When AgSrBaAs (F-43m, no. 216) is calculated with HLE17, the effective mass of electrons is 0.19 m_0.
When SrCF (C2/m, no. 12) (-1.5% biaxial strain in the (001) plane) is calculated with WC, the effective mass of electrons is 0.81 m_0.
We ran SCAN on Na3Ba3As2Bi (P-62m) (at 3 GPa) and found that its effective mass of electrons is 0.27 m_0.
We ran r2SCAN+D3(BJ) on Bi2SbGaS6 (R3m, no. 160) (remark: doubtful) and found that its effective mass of electrons is 0.33 m_0.
When PdCaO3 (P6_3/mmc, no. 194) (at 4 GPa) is calculated with GGA-PBEsol, the effective mass of electrons is 0.83 m_0.
When Pb2TiCaO6 (P4mm, no. 99) (+1.5% biaxial strain in the (001) plane, other dimensions held) is calculated with r²SCAN, the effective mass of electrons is 0.35 m_0.
When C6H3Cl2NO2 (P21/m) is calculated with PBEsol+D3, the effective mass of electrons is 2.58 m_0.
We ran HSE06+D3(BJ) on C4S6 (P2_1/c, no. 14) (remark: doubtful) and found that its effective mass of electrons is 1.48 m_0.
We ran mBEEF on TiCdK2O4 (I-4, no. 82) (+2.25% shear strain between [001] and [110]) and found that its effective mass of electrons is 0.73 m_0.
When ZnCd2MgTe4 (R3m, no. 160) (R3m order with 30% unlike pairs) is calculated with GAM, the effective mass of electrons is 0.10 m_0.
When FeBa2H6 (Fm-3m, no. 225) is calculated with optPBE-vdW (remark: doubtful), the effective mass of electrons is 2.01 m_0.
We ran r²SCAN on a freestanding sheet of ScSbSe3 (-0.8% biaxial strain in its plane) and found that its effective mass of electrons is 0.26 m_0.
We ran r²SCAN on AgAlTiTe4 (I-4) and found that its effective mass of electrons is 0.78 m_0.
We ran r²SCAN on C14H26PdO6 (P-1, no. 2) (remark: doubtful) and found that its effective mass of electrons is 5.56 m_0.
We ran optPBE-vdW on 6H-Ta2Ba4O9 (P6_3/m, no. 176) (at 8 GPa) (remark: doubtful) and found that its effective mass of electrons is 2.62 m_0.
When AgSc4AlSe8 (P-42m) (+1.2% uniaxial strain along [100]) is calculated with OFR2, the effective mass of electrons is 2.71 m_0.
We ran SG4 on C4Br2F6Te (C2/c, no. 15) (on the lattice of C4Cl2F6Te) and found that its effective mass of electrons is 3.69 m_0.
When Ge3Si3N8 (R3) (+1.5% uniaxial strain along [0001]) is calculated with GGA-PBEsol, the effective mass of electrons is 0.33 m_0.
When ramsdellite titania (+3% uniaxial strain along [010], other dimensions held) is calculated with HSE, the effective mass of electrons is 2.46 m_0. When unstrained TiO2 (anatase, I41/amd) is measured, the electron mass is 1 m_e (smallest effective mass, slightly oxygen-deficient).
When Lu3O4Br (P4/mmm, no. 123) is calculated with r²SCAN, the effective mass of electrons is 0.37 m_0.
When Cd4SSe2Te (P-4m2) is calculated with r²SCAN, the effective mass of electrons is 0.10 m_0.
We ran LDA on Sn2TeO5 (P-42_1c, no. 114) and found that its effective mass of electrons is 2.95 m_0.
When C18H10Cl2O2S2 (P-1, no. 2) is calculated with LDA (remark: doubtful), the effective mass of electrons is 6.14 m_0.
When AlWO4 (C2/m, no. 12) (+2.4% biaxial strain in the (001) plane) is calculated with GLLB-SC (remark: doubtful), the effective mass of electrons is 5.33 m_0.